Computed values

isolated neutral Ne–Pd atom pair, lowest-energy state found, separate α and β spatial orbitals / scalar-relativistic r²SCAN (remark: spin-contaminated, so the true ground state's may differ) / excess of α over β electrons at an interatomic distance of 0.6 Å 0.00
2×1-reconstructed Si(100) with both atoms of each dimer terminated by one H apiece, reaction Si-H* + SiHCl3 → Si-SiHCl2* + HCl, 1.18 nm² slab cell, gas phase at 10 Pa / transition-state theory on ωB97M-V//r²SCAN+rVV10 (remark: r2SCAN+rVV10 missed its lab check on sticking probabilities; with estimated vibrations) / log10 k_fwd (k_fwd in s⁻¹, adsorbed reactant) at 250 °C -7.5
densified amorphous SiO2, one NH3 molecule / transition-state theory on rev-vdW-DF2 on r²SCAN+rVV10 geometries (remark: not checked against measurements; the glass is a bond-switching model; uncertain by an order of magnitude or more; a real film may be far more permeable; in some cells a lower path may be missing, or one of the path's saddles is unconfirmed, so the barrier may be too low) / log10 permeability in mol/(m s Pa) at 200 °C (dilute-gas limit, median of 5 cells) -28.9 / log10 permeability in mol/(m s Pa) at 400 °C (dilute-gas limit, median of 5 cells) -25.1 / log10 permeability in mol/(m s Pa) at 900 °C (dilute-gas limit, median of 5 cells) -21.2
gas-phase reaction Ru(PF3)3 → Ru(PF3)2 + PF3 / ωB97M-V//PBE0-D3(BJ) (remark: this method missed its lab check; a ground state's spin is unsure) / bond dissociation enthalpy at 298 K 152.7 kJ mol⁻¹ / ΔG_rxn at 298 K and 1 bar 103 kJ mol⁻¹ / ΔG_rxn at 500 K and 1 bar 67 kJ mol⁻¹ / ΔG_rxn at 700 K and 1 bar 32 kJ mol⁻¹
elementary step SiHOCH(CH₃)₂* + * → CH₃CH(CH₃)O* + SiH* on Si-terminated TiSi₂(111) in the C54 phase / r²SCAN+rVV10//rev-vdW-DF2 (remark: the same calculation in rev-vdW-DF2 missed its lab check) / forward activation barrier from the adsorbed reactant 0.72 eV
amorphous mixed oxide of indium, gallium and zinc in the atomic proportions 2:1:2, O atom (bonded to 2 Ga and 1 Zn; 3.61 Å from the defect) at an O vacancy (charge +2; the missing O was bonded to 1 In and 2 Ga; nearest metals Ga at 2.6 Å, In at 2.7 Å, Ga at 2.8 Å, Zn at 3.3 Å and Ga at 3.3 Å) / LAK on r²SCAN geometries (remark: such values missed their lab check; a learned potential made the glass) / ¹⁷O quadrupolar coupling constant C_Q 4.01 MHz
the gas-phase dissociative ionization e⁻ + ZrHCl3 → ZrCl3 + H⁺ + 2 e⁻ / CCSD(T)//ωB97X-D3(BJ) (remark: not checked against measurements) / thermochemical threshold at 0 K 16.53 eV
Mo(CH3)Cp2Cl adsorbed on Mo(110) / optB88-vdW//rev-vdW-DF2 (remark: the same calculation in rev-vdW-DF2 missed its lab check; some starts fell apart, so it may be short-lived) / E_form using solid Mo and CH₄, HCl and H₂ gases as references 6.79 eV
transfer of one bromine atom from adsorbed Mo(NH)Br to the Mo/N-terminated β-Mo₂N(001) surface to leave adsorbed Mo(NH) / RPBE//rev-vdW-DF2 (remark: this method puts whole depositions too far uphill; the program warned about an electronic state) / reaction energy relative to isolated adsorbed species, without coadsorbate interactions 0.79 eV
amorphous Ta₂O₅ with 4.7 OH/nm², MoCl5 adsorbed on a full inhibitor layer of ethanol (bound by EtOH + OH* → C2H5O* + H2O; 4.7 per nm²), surface cell area 1.27 nm² / transition-state theory on HSE06-D3(BJ)//r²SCAN+rVV10 (remark: not checked against measurements; it binds more strongly between the inhibitors; one patch of a glass that a learned potential made; rates may be too high at low temperature; the slab has a lower form; with estimated vibrations) / log10 of the molecular desorption rate constant in s⁻¹ at 250 °C 11.5 / log10 of the molecular desorption rate constant in s⁻¹ at 400 °C 12.7
bare (100) face of TiN, bis(ethylcyclopentadienyl)ruthenium adsorbed on a full inhibitor layer of butylamine (bound by BuNH2 → C4H10N* + ½ H2; 5.6 per nm²), surface cell area 1.78 nm² / r²SCAN+rVV10 (remark: its electronic state is in doubt) / d(H_mol···C_inh), shortest 2.62 Å / z(Ru, precursor) − z(top heavy atom, undisturbed layer) 4.4 Å / Q_Bader(adsorbate) 0.00 e
Pt (platinum) (Fm-3m), V_Pt at the (111) CTB (coherent twin boundary) / RPBE on r²SCAN geometries (remark: not checked against measurements) / ΔE_seg (site adjacent to the fault plane, nearest position, negative = segregation favored) 0.059 eV / E_seg at the most stable site near the fault, negative for binding -0.028 eV
low-density a-InGaZnO₄ (ρ = 5.53 g/cm³), Zn atom (neighbours O at 1.92, 1.92, 1.92 and 2.27 Å; nearest metal Ga at 3.09 Å; 2.8 Å from the defect) at interstitial H (charge +1; as a hydroxyl; nearest metals In at 2.6 Å, In at 2.6 Å, Zn at 2.8 Å, Ga at 3.0 Å and Ga at 3.0 Å) / HSE06 ΔSCF on r²SCAN geometries (remark: not checked against measurements; a learned potential made the glass; without the cell's charged background, about 0.2 eV higher per unit of positive charge) / Zn 2p binding energy relative to the average for zinc in the defect-free film 0.46 eV
the aqueous oxidation of the Si-As bond of SiH2(OH)-AsH2 (a cluster model of arsenic-doped silicon) by HO2⁻, 3 further explicit waters, etchant at 1 mol/L, multistep oxidation / ωB97M-V/SMD//B3LYP-D4 (remark: this method missed its lab check) / gas-phase electronic contribution to ΔG‡ at 25 °C 14.7 kJ mol⁻¹ / continuum solvation component of the Gibbs free energy barrier at 25 °C 18.6 kJ mol⁻¹ / zero-point energy contribution to the Gibbs free energy of activation at 25 °C -1.3 kJ mol⁻¹ / thermal enthalpy contribution to ΔG‡ at 25 °C -2.1 kJ mol⁻¹ / -TΔS term in the Gibbs free energy barrier at 25 °C 7.5 kJ mol⁻¹
ring fragment cyclo[C(CH(CH₂)₂)CHCC(CH₃)(O)CHCH] adsorbed on the Ru(10-15) facet / RPBE//rev-vdW-DF2 (remark: the same calculation in rev-vdW-DF2 missed its lab check) / formation energy relative to CH₄(g), H₂O(g) and H₂(g) 12.41 eV
NiAs-type scandium monotelluride, r2SCAN-optimized geometry / r²SCAN + spin-orbit coupling + Boltzmann transport with a constant mean free path (remark: not checked against measurements; without dispersion, so weakly bound layers or chains may lie too far apart) / orbital MR (B ⊥ I, Bλ = 100 T nm, three-axis average) 1.5 % / orbital MR (B ⊥ I, Bλ = 1000 T nm, three-axis average) 35 % / ordinary (orbital) longitudinal magnetoresistance averaged over three axes at a field–mean-free-path product of 100 T nm 0.30 % / ordinary (orbital) longitudinal magnetoresistance averaged over three axes at a field–mean-free-path product of 1000 T nm 7.7 %
bilayer of WSSe (S-W-Se from the bottom) on WSSe (Se-W-S from the bottom) in AbA BaB stacking, stacking notation starts at the bottom, capitals mark anions / optB86b-vdW (remark: not checked against measurements) / vacuum-aligned VBM (upper-side vacuum) -4.750 eV / vacuum-aligned CBM (top-side vacuum reference) -3.600 eV
pristine (001) facet of monoclinic-phase HfO₂, ordered monolayer of the thiol C10H5F17S (R-SH → RS* + H*, R = 1H,1H,2H,2H-perfluorodecyl, H* on a surface anion), coverage 3.79 molecules nm⁻², 1 per surface cell / rev-vdW-DF2 (remark: this kind of calculation missed its lab check; such tilts were far too large) / tail tilt angle θ from the surface normal 21 degrees
the second intermediate in the aqueous cleavage of the Si-N bond of Si(NHSiH3)2F-NHSiH3 (a cluster model of silicon nitride) by H3PO4, 3 further explicit waters, etchant at 1 mol/L, associative path; at this point: adduct / ωB97M-V/SMD//B3LYP-D4 / Si-N WBO (bond to leaving group) 0.79 / q_IAO(central Si) 1.79 e / IAO charge on the leaving N -1.17 e / Wiberg bond index of the newly formed Si–O bond 0.59
bare (100) face of MgO, surface Mg atom (bonded to 5 O, and to O of the adsorbate; 0.1 Å above the adsorbate-free surface's top heavy atom) beside intact adsorbed MeOH, surface coverage 0.71 nm⁻² / r²SCAN on r²SCAN+rVV10 geometries / ground-state Bader charge of Mg 1.68 e / QTAIM charge of Mg in the presence of the core hole, including the hole's charge 2.29 e
gas-phase ion-pair formation e⁻ + ZnEt(OEt) → Zn(OEt)⁻ + C2H5⁺ + e⁻ / r²SCAN-D4//ωB97X-D3(BJ) (remark: not checked against measurements) / thermochemical threshold at 0 K 9.40 eV
S⁺ elimination from MoSF₃⁺ in vacuum to yield MoF₃ / ωB97M-V//ωB97X-D3(BJ) (remark: not checked against measurements) / ΔE_diss(0 K) 5.35 eV
isolated Ru adatom on Cu(111) whose top layer contains Mg at a fraction of 1/4 / r²SCAN+rVV10 (remark: not checked against measurements; functionals disagree on its spin; the added element's arrangement is assumed) / hopping barrier along the easiest diffusion direction 0.794 eV / exchange-mechanism migration barrier of the adatom at the surface 0.877 eV
HfZrO4 (Pc), Al on Hf's site next to interstitial H, polar orthorhombic phase, Hf and Zr in alternate (001) planes, charge 0, C1 symmetry / RPBE at r²SCAN's lattice / H-O bond distance at the defect site 0.987 Å / H···O distance from the defect H atom to the nearest acceptor it points toward 1.799 Å / mean Al–O distance (defect Al to 3 O neighbours) 1.918 Å
180° domain wall on the (10-10) plane in wurtzite GaP, zigzag inversion domain boundary of IDB* type, (0001) biaxial strain of -3% / r²SCAN+rVV10 / average length of the bonds formed by Ga within a ferroelectric domain 2.318 Å / mean bond length of Ga at the wall 2.307 Å / average bond distance around Ga in the transition state of domain-wall migration 2.289 Å
Ti(CH₂)Cl₃ adsorbed on an aluminum-terminated γ-TiAl(110) slab / rev-vdW-DF2 / r_max(C–H), adsorbate-internal bonds 1.13 Å / r_max(Ti–Cl), adsorbate-internal bonds 2.58 Å
H diffusion within the Σ5 symmetric tilt grain boundary with (310) boundary plane and [001] tilt axis in fcc Ag / r²SCAN (remark: this method missed its lab check) / ΔE for moving the solute from its most stable bulk Ag site to the segregation site (negative = downhill) -0.21 eV
gas-phase dissociation Me2S2⁺ → SMe⁺ + SMe, parent molecule: dimethyl disulfide / ωB97M-V//ωB97X-D3(BJ) (remark: not checked against measurements) / ΔE_diss(0 K) 3.93 eV
polar orthorhombic (Pca21) ZrO2 with Ti on 25% of the cation sites, stress-free, one quasi-random Zr24Ti8O64 cell / r²SCAN+rVV10 (remark: not checked against measurements) / cell length a 5.311 Å / unit-cell parameter b 4.979 Å / lattice parameter c 5.035 Å
isolated neutral H–Cs atom pair, most stable electronic state found, E = 0 for the dissociated atoms / scalar-relativistic Hartree-Fock (remark: not checked against measurements) / interaction energy ΔE_int at 0.25 Å 738.7 eV / interaction energy ΔE_int at 0.3 Å 499.5 eV / interaction energy ΔE_int at 0.35 Å 350.7 eV / interaction energy ΔE_int at 0.4 Å 255.6 eV / interaction energy ΔE_int at 0.45 Å 192.5 eV / interaction energy ΔE_int at 0.5 Å 148.9 eV
gas-phase reaction InMe2(CF3) → InMe(CF3) + Me / a collision-limit estimate on r²SCAN-D4//PBE0-D3(BJ) (remark: not checked against measurements) / log10 of the upper-bound first-order rate constant (s⁻¹) in the high-pressure limit at 200 °C -9.0 / log10 of the upper-bound first-order rate constant (s⁻¹) in the high-pressure limit at 300 °C -4.3 / log10 of the upper-bound first-order rate constant (s⁻¹) in the high-pressure limit at 400 °C -1.1
structural model 2 of SiO₂ on (110)-oriented Si, Si dangling bond (backed by three Si, a centre of the Pb family) (charge +1; 2.6 Å into the Si from the interface; nearest its centre are Si at 0.0 Å, Si at 2.2 Å and Si at 2.3 Å) in a stack / PBEsol on HSE06 geometries (remark: atoms' shifts narrowly missed their lab check; one small model of the interface) / initial-state O 1s binding energy shift due to the defect, for a single atom 3.5 Å from the defect centre 0.43 eV / defect-induced ΔE_B(Si 2p) (initial state, one atom 3.6 Å from the defect center, lower of 2 distinct values there) 0.34 eV / initial-state ΔBE(Si 2p) due to the defect (single atom, higher ΔBE of 2 site types 3.6 Å from defect center) 0.40 eV / mean initial-state Si 2p core-level shift (CLS) in binding energy due to the defect for 4 atoms at 3.8 Å from its centre 0.32 eV / initial-state Si 2p binding energy shift due to the defect, for a single atom 3.9 Å from the defect centre 0.31 eV / initial-state Si 2p binding energy shift due to the defect, for a single atom 4.0 Å from the defect centre 0.29 eV